Calculations on a sheet of AgPb4O4Cl (P4/n) (1 layer) with rev-vdW-DF2 yield a cleavage energy Ecl of 0.46 J m-2.

With r2SCAN, we obtain for In substituting for Ge in Ru4GeSi3 (R3) (1 in 4) a substitutional energy of 1.40 eV.

Calculations on Sc4CdPb (P-6m2) with PBEsol yield an average volume per atom of 22.4 Å^3/atom.

Calculations on a 2D slab of NbS2 (P6_3/mmc) (N = 4 layers) with LDA yield a mean density of states in a window of roughly ±0.2 eV centred on EF of 0.845 states/eV per atom.

With PBE, we obtain for Hg substituting for Au in L12 AuCu3 (Pm-3m) (1 in 8) (remark: doubtful) a substitutional energy of 0.78 eV.

Calculations on the Se_i[0] defect in WSe2 (P6_3/mmc) ((0001) biaxial strain ε = -1.2%, 24-atom cell, W-rich limit) with LDA (remark: doubtful: it includes the strain energy of another functional's geometry) yield a defect formation enthalpy ΔHf of 4.95 eV.

Calculations on the Mg_Ag defect in L12 Ag3In (1-in-24 replacement) with PBEsol yield a mean density of states in a window of roughly ±0.4 eV centred on EF of 0.298 states/eV per atom.

Calculations on KMnFeAs2(110) surface (Cmme) (film 9.7 angstroms in thickness) with LDA yield a mean density of states in a window of roughly ±0.2 eV centred on EF of 0.743 states/eV per atom, a spin polarization near the Fermi level of -43.13 % and a largest atomic spin magnetic moment of 2.796 Bohr magnetons.

With PBE, we obtain for ordered Hf0.125Zr0.875N (C2/m) (remark: doubtful: it includes the strain energy of another functional's geometry) a ΔEf of -1.74 eV per atom.

With PBEsol, we obtain for N substituting for O in AuInO2 (R-3m) (7.14% N) a mean density of states in a window of roughly ±0.4 eV centred on EF of 0.259 states/eV per atom.

With PBEsol, we obtain for the (11-20) surface of Na2MnN2 (P-3m1) (8.9 Å film) a theoretical bandgap energy of 0.00 eV.

Calculations on the (11-20) surface of Si2CGe (P3m1) (7.1 Å film) with PBE yield an electron affinity χ of 4.36 eV.